Simulation summary

Within DFT (PBEsol), a substitutional In impurity at the Sc site (site 2 of 2) in Sc₆SiSe₃S₂ (C2/m, #12) (1 in 18) is found to have an electronic density of states near the Fermi level (within about 0.4 eV) of 0.442 states/eV per atom.